Calculated properties

According to AM05, the (11-20) face of hexagonal ZrWC2 (#187) (4.6-Å-thick slab) (remark: doubtful: it includes the strain energy of another functional's geometry) has a surface energy of 2.84 J/m².

According to PBEsol, the (11-20) face of rhombohedral Sn2CGe (#160) (3.9-Å-thick slab) has an ionization potential of 4.60 eV.

At the PBE+D3 level, the (010) surface of GeSiO4 (Cmmm) (6.2 Å film) shows an electron affinity of 5.64 eV.

According to PBE, the (110) face of tetragonal ZrTaC2 (#123) (9.2-Å-thick slab) has a work function of 3.43 eV.

At the PBE+D3 level, B substituting for C in a sheet of C (1 in 32) (remark: doubtful: the moment doesn't fit the electron count, so bands are partly filled on this k-mesh) shows a net spin moment of the cell of 0.555 μB and a largest spin moment on one atom of 0.087 μB.

According to EAM (force field), monoclinic Co3NiCu2 (#12) (remark: without LO-TO splitting) has a highest zone-center phonon frequency of 308 cm⁻¹.

At the PBEsol level, cubic BeCoNiGe (#216) shows a density of states within about 0.2 eV of the Fermi level of 0.623 states/eV per atom, a mean Fermi velocity of 3.836 10⁵ m/s, a spin polarisation near the Fermi level of -19.25 % and a largest spin moment on one atom of 0.514 μB.

At the PBE level, the point defect Te_Se^0 (site 1 of 3) in a sheet of Pt2Se3Te (simulation box of 24 atoms) shows a height between the outermost atoms of 9.245 Å, a mean outward shift of the defect site's first shell of neighbours of -0.024 Å and a largest shift of a host atom of 0.100 Å.

At the PBEsol level, rhombohedral GaAlPSb (#160) shows a calculated band gap of 0.27 eV.

At the PBEsol level, the point defect V_O^0 (site 1 of 2) in rhombohedral Li2TaNbO6 (#146) (simulation box of 40 atoms) shows a mean outward shift of the defect site's first shell of neighbours of 0.054 Å and a largest shift of a host atom of 0.128 Å.

At the PBEsol+D3 level, the (11-20) face of rhombohedral MgZn4S4Se (#160) (5.9-Å-thick slab) shows an electron affinity of 3.13 eV.

At the PBEsol level, a neutral N vacancy (next to 6 Zr) in ScZr2CN2 (P3m1) (24-atom cell, from the pure elements) shows a formation energy of 3.66 eV.

At the LDA level, the (001) face of cubic ZnSb2 (#205) (13.1-Å-thick slab) shows a density of states within about 0.2 eV of the Fermi level of 0.497 states/eV per atom.

At the WC level, rhombohedral RbSmTe2 (#166) shows a net magnetic moment of 1.26 μB per atom.

According to PBEsol, the (100) face of monoclinic In2Ga3As5 (#5) (13.8-Å-thick slab) has an electron affinity of 3.89 eV.

According to r2SCAN, an atomically thin sheet of AlGaTeSe has a highest zone-centre vibration of the computed cell of 392.6 cm⁻¹.